formula & space group & theory & density [g/cm³] & energy above competing phases [meV/atom] & cohesive energy [eV/atom] \\
\hline
Cs5K5Te2Se3 & I-4m2 & PBE & 3.10 & 26 & 2.43 \\